[DFT-PBE] ThCr2Si2-type BaRu2As2 (I4/mmm), (001) surface: specific surface energy = 0.6 J m⁻²